Calculated properties

PBEsol on rescaled r2SCAN geometries predicts that an added sulfur atom in amorphous Ru<sub>50</sub>Ta<sub>50</sub> (no ZPVE, mean of per-cell values) (remark: not checked against measurements; the chain of hops may not join up in DFT; for H in metallic glasses such barriers are mostly above the measured ones; a learned potential made the glass) has an overall activation barrier per atom for permeation from triplet S<sub>2</sub> in the gas phase of -0.01 eV and an activation barrier for diffusion of 2.29 eV.

r2SCAN+rVV10 predicts that the reaction O-H* + GeCl4 + NH3 → O-GeCl3* + NH3·HCl (first ligand exchange) on α-cristobalite SiO<sub>2</sub>(101) with a single-silanol surface concentration of 4.9 × 10¹⁴ cm⁻² (slab area 1.63 nm² per cell) has a calculated E<sub>gap</sub> (thin slab, incl. surface states, before reaction) of 6.71 eV.

RPBE//rev-vdW-DF2 gives AlH<sub>2</sub> on η2-CuAl(001), Al/Cu termination, axes chosen so that b < c < a (remark: the same calculation in rev-vdW-DF2 missed its lab check) an energy of formation from Al(s) and H<sub>2</sub>(g) of -0.18 eV.

r2SCAN predicts that a Ga atom (bonded to 4 O; 3.27 Å from the defect) at an O vacancy with one H 4.4 Å away (charge +1; as H on metal; the missing O was bonded to 2 Ga and 1 Zn; the metals nearest to the vacant site are Ga at 1.8 Å, Ga at 2.0 Å, Zn at 2.7 Å, Zn at 2.9 Å and Zn at 3.2 Å) in amorphous InGaZnO4 (cooled at 3 K/ps) (remark: such values missed their lab check; a learned potential made the glass) has a ⁷¹Ga QCC (C_Q) of 14.7 MHz and a η<sub>Q</sub> of 0.87.

r2SCAN predicts that Ge_W substitutional defect in amorphous W<sub>39</sub>Si<sub>23</sub>N<sub>38</sub> (site-averaged) (remark: not checked against measurements; a learned potential made the glass; other atoms move most in some hops; some hops don't start from their lowest state; some hops end in hardly any well; some hops differ from the host atom's; sites were chosen for an easy hop of the host's atom) has an E<sub>a</sub>(vacancy hop) − E<sub>a</sub>(W self-hop), from barrier difference minus vacancy binding of -1.23 eV.

RPBE//r2SCAN+rVV10 gives the removal of one surface atom as NH3(g) on initially bare β-Si3N4(10-10), after adsorbing 4.5 H per nm² (1.32 nm² cell) (remark: not checked against measurements; a rebuilt layer, which a real surface needn't reach; an upper bound) a minimum removal energy over the sites sampled, any ligands coming from the surface of 4.09 eV.

DD-PBE0 on HSE06 geometries predicts that a vanadium interstitial in diamond-cubic Ge (Fd-3m, no. 227) (at the measured lattice, charge +1, spin 2, about Td symmetry, nucleus: V with 10 Ge at 2.57 to 2.87 Å, part of the defect and with the most spin) (remark: transition-metal guests' couplings missed their lab check; a mean over unlike nuclei or directions; the orbital term is left out, and may be large) has an A<sub>iso</sub>(⁵¹V) of -56.0 MHz and a dipolar ⁵¹V hyperfine coupling T (A∥ = a<sub>iso</sub> + 2T) of 0.00 MHz.

r2SCAN-D4/SMD//B3LYP-D4 predicts that the aqueous cleavage of the Si-H bond of Si(OSiH3)(SiH3)2-H (a cluster model of silicon's native oxide) by acid hydrolysis with H3O⁺ (direct mechanism with no adduct intermediate, 3 additional explicit waters, etchant concentration 1 mol/L) (remark: this method missed its lab check; the change with temperature is unreliable; a structure keeps a stray imaginary mode; probably too high, as the hydronium must stay beside the bond) has a decadic logarithm of the Eyring–Polanyi rate per bond in s⁻¹ at 80 °C with etchant at 1 mol dm⁻³ of -5.3 and a decadic logarithm of the Eyring–Polanyi rate per bond in s⁻¹ at 160 °C with etchant at 1 mol dm⁻³ of -3.8.

PBE0-D3(BJ)/SMD//B3LYP-D4 with no outer waters gives the reaction [Ga(H<sub>2</sub>O)<sub>6</sub>]³⁺ + C<sub>6</sub>H<sub>8</sub>N<sub>3</sub>O<sub>2</sub>⁻ ⇌ [Ga(C<sub>6</sub>H<sub>8</sub>N<sub>3</sub>O<sub>2</sub>)(H<sub>2</sub>O)<sub>3</sub>]²⁺ + 3 H<sub>2</sub>O in aqueous solution (ligand, in any protonation state: L-histidinate) (remark: the same calculation in ωB97M-V/SMD missed its lab check; the method's mean absolute error on like measurements is 10.0 log units) a log10 of the complex formation constant at 25 °C of 31.3.

optB88-vdW//rev-vdW-DF2 predicts that the reaction Rh(MeCp)(chd)* + O* → Rh(MeCp)* + cyclo[CH(O)CH2CH2CHCHCH]* on Rh(111) (chd: 1,3-cyclohexadiene) (remark: this method puts whole depositions too far uphill) has a reaction energy with each species adsorbed separately of -1.72 eV.

ωB97M-V//r2SCAN+rVV10 gives the ligand transfer F* + Hhfac → hfac* + HF, which hands hfac to a top Ga atom (originally bonded to 3 N and 3 F) on GaN(0001):F (3 F per 4 top Ga) (1.40 nm^2 surface supercell) (remark: r2SCAN+rVV10 missed its lab check on barriers; a higher saddle may lie on the way; the polar slab has an unscreened field) a relative energy of the transition state, with the separated reactants as zero of -1.62 eV.

r2SCAN+rVV10 predicts that a surface Hf atom (bonded to 6 O, and to O of the adsorbate; 4.0 Å below the adsorbate-free surface's top heavy atom) beside intact adsorbed acetylacetone (enol) on amorphous HfO2 with 6.7 F per nm² (coverage 0.84 per nm²) (remark: one small patch, and a learned potential made the glass; the surface is metastable, as it has a lower form) has a smallest bond length d(Hf–O) of 2.00 angstrom, a maximum bond distance r<sub>max</sub>(Hf–O) of 2.20 angstrom and a Hf–O bond length to the adsorbate of 2.80 angstrom.